Simulation summary

When Pd2Zn (Pnma) (r2SCAN structure, axes b < a < c) is calculated with LAK + Boltzmann transport with a constant relaxation time (remark: the same calculation in r2SCAN missed its lab check on Hall coefficients for a constant mean free path), the low-field Hall coefficient R0 for H ∥ a at T = 295 K is -3.75 ×10⁻¹⁰ m³/C, the low-field Hall coefficient R0 for H ∥ b at T = 295 K is -1.55 ×10⁻¹⁰ m³/C, the ordinary Hall resistivity per unit field ρH/B at 295 K for weak B along c (negative for electron-like conduction) is 0.150 ×10⁻¹⁰ m³/C and the direction-averaged ordinary low-field Hall coefficient RH at 295 K (negative for electrons) is -1.72 ×10⁻¹⁰ m³/C.
We ran LAK + Boltzmann transport with a constant mean free path on L12 InPt₃ (Pm3̄m) (at the r2SCAN equilibrium geometry) (remark: the same calculation in r2SCAN missed its lab check) and found that its 295 K ordinary Hall coeff. (low field, − for electrons, + for holes) is 2.65 ×10⁻¹⁰ m³/C.
When Ca₇N₂Tl₃ (Cmmm) (r2SCAN-relaxed structure, c < a < b) is calculated with r2SCAN + Boltzmann transport with a constant mean free path (remark: this method missed its lab check; a component's sign depends on the scattering that is assumed; may not be converged; so anisotropic that a polycrystal's value can lie far from the mean), the low-field Hall coefficient R0 for H ∥ a at T = 295 K is -0.440 ×10⁻¹⁰ m³/C, the low-field Hall coefficient R0 for H ∥ b at T = 295 K is 0.592 ×10⁻¹⁰ m³/C, the ordinary Hall resistivity per unit field ρH/B at 295 K for weak B along c (negative for electron-like conduction) is 14.7 ×10⁻¹⁰ m³/C and the direction-averaged ordinary low-field Hall coefficient RH at 295 K (negative for electrons) is 4.96 ×10⁻¹⁰ m³/C.
When Al₉Co₂Sr (P6/mmm) (at the r2SCAN equilibrium geometry) is calculated with LAK + Boltzmann transport with a constant relaxation time (remark: the same calculation in r2SCAN missed its lab check on Hall coefficients for a constant mean free path), the low-field Hall coefficient R0 for H ∥ a at T = 295 K is 11.4 ×10⁻¹⁰ m³/C, the ordinary Hall resistivity per unit field ρH/B at 295 K for weak B along c (negative for electron-like conduction) is 11.0 ×10⁻¹⁰ m³/C and the direction-averaged ordinary low-field Hall coefficient RH at 295 K (negative for electrons) is 11.3 ×10⁻¹⁰ m³/C.
We ran HSE06 + Boltzmann transport with a constant relaxation time on NiPdSi (P-62m) (r2SCAN structure) (remark: the same calculation in r2SCAN missed its lab check on Hall coefficients for a constant mean free path; the mean Hall coefficient's sign depends on the scattering that is assumed) and found that its low-field Hall coefficient R0 for H ∥ a at T = 295 K is 2.33 ×10⁻¹⁰ m³/C, its ordinary Hall resistivity per unit field ρH/B at 295 K for weak B along c (negative for electron-like conduction) is -10.2 ×10⁻¹⁰ m³/C and its direction-averaged ordinary low-field Hall coefficient RH at 295 K (negative for electrons) is -1.86 ×10⁻¹⁰ m³/C.
We ran r2SCAN + SOC + Boltzmann transport with a constant mean free path on BaP₂Pd₂ (P4/mmm) (at the r2SCAN equilibrium geometry) (remark: the same calculation in r2SCAN missed its lab check; so anisotropic that a polycrystal's value can lie far from the mean) and found that its low-field Hall coefficient R0 for H ∥ a at T = 295 K is 3.37 ×10⁻¹⁰ m³/C, its ordinary Hall resistivity per unit field ρH/B at 295 K for weak B along c (negative for electron-like conduction) is -1.33 ×10⁻¹⁰ m³/C and its direction-averaged ordinary low-field Hall coefficient RH at 295 K (negative for electrons) is 1.80 ×10⁻¹⁰ m³/C.
We ran LAK + Boltzmann transport with a constant mean free path on BaAg2As2 (I4/mmm) (r2SCAN structure) (remark: the same calculation in r2SCAN missed its lab check; the mean Hall coefficient's sign depends on the scattering that is assumed) and found that its low-field Hall coefficient R0 for H ∥ a at T = 295 K is -8.46 ×10⁻¹⁰ m³/C, its ordinary Hall resistivity per unit field ρH/B at 295 K for weak B along c (negative for electron-like conduction) is -6.63 ×10⁻¹⁰ m³/C and its direction-averaged ordinary low-field Hall coefficient RH at 295 K (negative for electrons) is -7.85 ×10⁻¹⁰ m³/C.
When rutile-type tantalum(IV) oxide (at the r2SCAN equilibrium geometry) is calculated with PBEsol + Boltzmann transport with a constant relaxation time (remark: the same calculation in r2SCAN missed its lab check on Hall coefficients for a constant mean free path; the lattice has imaginary phonons at 295 K in one or more functionals; so anisotropic that a polycrystal's value can lie far from the mean), the low-field Hall coefficient R0 for H ∥ a at T = 295 K is -1.61 ×10⁻¹⁰ m³/C, the ordinary Hall resistivity per unit field ρH/B at 295 K for weak B along c (negative for electron-like conduction) is -2.29 ×10⁻¹⁰ m³/C and the direction-averaged ordinary low-field Hall coefficient RH at 295 K (negative for electrons) is -1.84 ×10⁻¹⁰ m³/C.